First-principles data

Crystal; Symmetry; Case; Functional; Remark; Result
Ni; Fm-3m, cubic; freestanding (110) thin film (t = 1.1 nm), 9-monolayer film, J ∥ [1-10], 300 K; DFT-PBEsol; not checked against measurements; "ballistic conductance per width (Fermi level shifted by -0.2 eV) 19.8 G₀/nm; ballistic conductance per width (Fermi level shifted by -0.1 eV) 20.3 G₀/nm; ballistic conductance per width (Fermi level shifted by +0.1 eV) 24.2 G₀/nm; ballistic conductance per width (Fermi level shifted by +0.2 eV) 22.5 G₀/nm"
4H-SiC; -; S at the Si position, 4H polytype, charge -1, spin 1/2, on the quasi-cubic site of Si, about Cs symmetry, nucleus: C with 3 Si at 1.86 to 1.88 Å and 1 S at 1.92 Å, with the most spin, mean of 2 alike; DD-PBE0 on HSE06 geometries; -; "isotropic ¹³C hyperfine coupling a 112 MHz; axial ¹³C hyperfine coupling b (A∥ = a + 2b) 16.5 MHz; net spin on the atom (in its Voronoi cell) 0.191 electrons"
interstitial H in non-crystalline In-Sb oxide of metal ratio In:Sb = 5:1; -; avg. over sites; HSE06 (relaxed in HSE06); "a learned potential made the glass; not checked against measurements; in r2SCAN it would probably ionise first at some sites"; lowest single-hop barrier (charge -1, H moves among the metals) 0.55 eV
reaction Al(MeCp)Cl2* → Al(MeCp)Cl* + Cl* on Al-terminated D023-ZrAl3(110); -; -; rev-vdW-DF2; -; "Al-Cl distance in the transition state (breaking bond) 3.22 Å; magnitude of the transition state's imaginary frequency (rigid slab) 40 cm-1; net Bader charge on the adsorbate in the transition state -1.47 e; zero-point correction to the forward barrier -0.01 eV"
a-HfO2 (6.7 OH/nm²) with 1.7 HCl/nm² adsorbed; -; reaction HCl(g) → HCl(surface, split or whole), in-plane supercell area: 1.20 nm2; rev-vdW-DF2//r²SCAN+rVV10; "not checked against measurements; a rebuilt layer, which a real surface needn't reach; one patch of a glass that a learned potential made"; "mean reaction energy (from zero up to this coverage) -1.49 eV; mean reaction energy (from 0.8 per nm² up to this coverage) -1.41 eV"
amorphous Ga2O3 (a-Ga2O3); -; "O atom (neighbours Ga at 1.89 Å (which has 4 O), Ga at 1.92 Å (4 O), Ga at 1.93 Å (5 O); 2.17 Å from the defect) at an O vacancy holding one H (charge +1; as H on metal; the missing O was bonded to 3 Ga; nearest metals Ga at 1.9 Å, Ga at 2.0 Å, Ga at 2.4 Å, Ga at 2.8 Å and Ga at 3.6 Å)"; LAK on r²SCAN geometries; "such values missed their lab check; a learned potential made the glass"; "quadrupole coupling C_Q of ¹⁷O 6.11 MHz; field-gradient asymmetry η 0.14"
GaInZnO4; R3m, rhombohedral; Hf at the Zn position, ordered host, 1×10²⁰ defects per cm³ in charge state +2, excluding free-carrier scattering; HSE06 (partly with r²SCAN force constants) + T-matrix and Boltzmann transport; "the same calculation in r2SCAN missed its lab check on dopants that give free carriers; the defect's scattering is probably a little low; the real, disordered material conducts heat much less well"; mean phonon-defect scattering rate (0.5 THz) 0.023 ns⁻¹
AlGa3P4; P-43m, cubic; Nb at the Ga position, ordered phase of the alloy; DFT-HSE06; -; "distance from the Nb atom to its nearest neighbour, P (charge +2) 2.39 Å; displacement of the Nb atom from the lattice site (charge +2) 0.03 Å; distance from the Nb atom to its nearest neighbour, P (charge +1) 2.41 Å; displacement of the Nb atom from the lattice site (charge +1) 0.02 Å; distance from the Nb atom to its nearest neighbour, P (charge 0) 2.44 Å; displacement of the Nb atom from the lattice site (charge 0) 0.01 Å"